Computed values

C3H5CdNO2S [P212121] by r2SCAN+rVV10 => formation energy -0.5 eV per atom
Pd2CuBi [Fm-3m] by DFT (r2SCAN) => bulk modulus B0 129 GPa
SrLa2O4 [Cmcm] by hybrid DFT (HSE06) => calculated minimum direct energy gap 4.09 eV, calculated electronic band gap Eg with SOC included 4.05 eV
P2Te3O11 [P21/c] by DFT (r2SCAN) => b-axis hole mass mh,b 3.5 m_e, hole effective mass mh* at 23° from the (001) normal 11 m_e, effective mass of holes at an angle of 12° to [10−1] 25 m_e